Calculated properties

compound & space group & case & theory & average DOS within approximately ±0.4 eV of the Fermi level [states/eV per atom] \\
\hline
Ta₃NbRu₄ & P4/mmm & nickel-for-ruthenium substitution (NiRu) (site 1 of 4), with 12.5% nickel & OFR2 & 0.848 \\